First-principles data

CaPbZrTiO6 [Pm], +3% biaxial strain in the (010) plane
functional: MACE-MPA-0+D3(BJ) (machine-learned potential)
strain energy E$_s$: 8.933 meV/atom
⟨σ$_∥$⟩ (tension positive): 3.220 GPa

2H-SiC [P63mc], -1.5% uniaxial strain along [11-20], other dimensions held
functional: PBEsol
strain energy E$_s$: 3.794 meV/atom
σ (uniaxial, tension positive): -7.853 GPa

In2GaAl3P6 [P-4m2], -2% biaxial strain in the (110) plane
functional: GFN1-xTB (tight binding)
strain energy E$_s$: 5.675 meV/atom
⟨σ$_∥$⟩ (tension positive): -2.032 GPa

RhSb3 [Im-3], -2.4% biaxial strain in the (001) plane
functional: LDA
strain energy E$_s$: 21.34 meV/atom
⟨σ$_∥$⟩ (tension positive): -6.012 GPa

iron boride (FeB) [Pnma], uniaxial strain ∥ [100]: -3%
functional: CHGNet 0.3.0 (machine-learned potential)
strain energy E$_s$: 2.716 meV/atom
σ (uniaxial, tension positive): -3.519 GPa

Fe2CoNi [Pmmm], +1% biaxial strain in the (100) plane
functional: MACE-MPA-0 (machine-learned potential)
strain energy E$_s$: 1.888 meV/atom
⟨σ$_∥$⟩ (tension positive): 2.628 GPa

F1 O2 Ta1 [P4$_2$/mmc], (001) plane strained biaxially by +3%
functional: PBE
strain energy E$_s$: 35.81 meV/atom
⟨σ$_∥$⟩ (tension positive): 11.89 GPa

C [R$\bar{3}$m], uniaxial strain ∥ [11$\bar{2}$0]: +1%
functional: r2SCAN+rVV10
strain energy E$_s$: 2.875 meV/atom
σ (uniaxial, tension positive): 10.28 GPa

magnesium cadmium zinc oxide (Mg$_2$CdZn$_3$O$_6$) [Cm], uniaxial strain ∥ [001]: -2.25%
functional: PBEsol
strain energy E$_s$: 1.851 meV/atom
σ (uniaxial, tension positive): -2.107 GPa

ordered In$_{0.5}$Ga$_{0.25}$Al$_{0.25}$O [P$\bar{3}$1m], ε$_{biax}$ = -1.5% in the (0001) plane, all other strains zero
functional: PET-OMAD-S (machine-learned potential)
strain energy E$_s$: 6.854 meV/atom
⟨σ$_∥$⟩ (tension positive): -6.197 GPa

Al2 N1 P1 [R3m], uniaxial strain ∥ [11$\bar{2}$0]: +1%
functional: PBE+D3(BJ)
strain energy E$_s$: 0.573 meV/atom
σ (uniaxial, tension positive): 1.403 GPa

tantalum nitride (TaN) [P$\bar{6}$2m], (10$\bar{1}$0) plane strained biaxially by -1.5%
functional: PET-OMat-S (machine-learned potential)
strain energy E$_s$: 10.03 meV/atom
⟨σ$_∥$⟩ (tension positive): -9.373 GPa

ordered Ge$_{0.75}$Si$_{0.25}$O$_2$ [P2], (001) plane strained biaxially by +1%
functional: r2SCAN
strain energy E$_s$: 2.572 meV/atom
⟨σ$_∥$⟩ (tension positive): 5.002 GPa

ordered W$_{0.5}$Mo$_{0.5}$STe [P$\bar{6}$m2], ε$_{biax}$ = +4.5% in the (0001) plane, all other strains zero
functional: PET-OMat-S+D3(BJ) (machine-learned potential)
strain energy E$_s$: 52.74 meV/atom
⟨σ$_∥$⟩ (tension positive): 8.296 GPa

Ti5CN4 [R-3m], -3% biaxial strain in the (11-20) plane
functional: PET-OMat-S (machine-learned potential)
strain energy E$_s$: 31.38 meV/atom
⟨σ$_∥$⟩ (tension positive): -18.09 GPa

stannite Cu2ZnGeSe4 [I-42m], +3% biaxial strain in the (001) plane, other dimensions held
functional: PBEsol
strain energy E$_s$: 16.32 meV/atom
⟨σ$_∥$⟩ (tension positive): 3.893 GPa

As1 Bi1 Ga1 In1 [P3m1], ε$_{biax}$ = +2% in the (11$\bar{2}$0) plane, all other strains zero
functional: PET-OMat-S (machine-learned potential)
strain energy E$_s$: 7.080 meV/atom
⟨σ$_∥$⟩ (tension positive): 1.732 GPa

AgCuNiSn intermetallic [F$\bar{4}$3m], (001) plane strained biaxially by +1%
functional: PET-MAD-S 1.6 (machine-learned potential)
strain energy E$_s$: 0.293 meV/atom
⟨σ$_∥$⟩ (tension positive): 0.374 GPa

ordered Mg$_{0.2}$Zn$_{0.8}$O [I$\bar{4}$m2], (100) plane strained biaxially by -1.5%
functional: SevenNet-0 (machine-learned potential)
strain energy E$_s$: 3.497 meV/atom
⟨σ$_∥$⟩ (tension positive): -3.005 GPa

inverse perovskite Ba$_3$PbO, (001) plane strained biaxially by -0.8%
functional: PBEsol
strain energy E$_s$: 1.186 meV/atom
⟨σ$_∥$⟩ (tension positive): -0.714 GPa

Ba2HfZrO6 [P4/mmm], -1.6% biaxial strain in the (110) plane
functional: PBEsol
strain energy E$_s$: 8.403 meV/atom
⟨σ$_∥$⟩ (tension positive): -5.719 GPa

tungsten aluminum nitride (WAlN$_2$) [P3m1], (0001) plane strained biaxially by +1.2%
functional: PET-OMAD-S (machine-learned potential)
strain energy E$_s$: 6.256 meV/atom
⟨σ$_∥$⟩ (tension positive): 7.200 GPa

ordered Hg$_{0.375}$Zn$_{0.625}$S [Pm], uniaxial strain ∥ [010]: +1%
functional: Stillinger-Weber (force field)
strain energy E$_s$: 0.588 meV/atom
σ (uniaxial, tension positive): 0.880 GPa

strontium copper antimonide (SrCuSb) [P6$_3$/mmc], (0001) plane strained biaxially by +3%
functional: vdW-DF2
strain energy E$_s$: 17.28 meV/atom
⟨σ$_∥$⟩ (tension positive): 2.986 GPa

ordered In$_{0.5}$Ga$_{0.5}$As$_{0.5}$Sb$_{0.5}$ [P3m1], sheared by +1.5% between the [0001] and [1$\bar{1}$00] axes
functional: optB88-vdW
strain energy E$_s$: 0.413 meV/atom
shear stress: 0.301 GPa

molybdenum ruthenium nitride (Mo$_7$RuN$_8$) [P$\bar{3}$m1], ε$_{biax}$ = -1.5% in the (0001) plane, all other strains zero
functional: PET-OMAD-S (machine-learned potential)
strain energy E$_s$: 10.54 meV/atom
⟨σ$_∥$⟩ (tension positive): -11.97 GPa

willemite-II Si$_3$N$_4$ [I$\bar{4}$3d], (111) plane strained biaxially by +3%
functional: MACE-MPA-0 (machine-learned potential)
strain energy E$_s$: 31.56 meV/atom
⟨σ$_∥$⟩ (tension positive): 16.43 GPa

Fe$_3$PtPd$_4$Ni$_4$ intermetallic [Pmm2], sheared by +0.75% between the [100] and [010] axes
functional: MACE-MPA-0 (machine-learned potential)
strain energy E$_s$: 0.254 meV/atom
shear stress: 0.819 GPa

S1 Se1 Sn1, two-dimensional (2D) nanosheet, +1.2% equibiaxial in-plane strain
functional: PBEsol
strain energy E$_s$: 2.892 meV/atom
avg. in-plane σ$_{2D}$ (tension > 0): 0.974 N/m

ordered Hf$_{0.4}$Zr$_{0.6}$N [C2/m], (010) plane strained biaxially by -1.2%
functional: PET-OMat-S (machine-learned potential)
strain energy E$_s$: 4.996 meV/atom
⟨σ$_∥$⟩ (tension positive): -5.598 GPa

ordered Zn$_{0.5}$Cd$_{0.5}$Te [P3m1], uniaxial strain ∥ [11$\bar{2}$0]: -1.5%
functional: PET-OMat-S (machine-learned potential)
strain energy E$_s$: 1.004 meV/atom
σ (uniaxial, tension positive): -0.655 GPa

H2 O4 Se1 [P2$_1$2$_1$2$_1$], +1% [010] uniaxial strain, lateral dimensions fixed
functional: rev-vdW-DF2
strain energy E$_s$: -0.058 meV/atom
σ (uniaxial, tension positive): 0.367 GPa